First-principles data

According to r²SCAN+rVV10, the reaction Zn(C2H5)2(g) → ZnC2H5* + C2H5* (dissociative adsorption) at two atoms of one trimer (bare As and bare As) on clean GaAs(111)B(2×2) slab (1.66 nm² supercell) has a length of the new Zn-As bond in the product of 2.43 Å and a length of the new C-As bond in the product of 1.98 Å.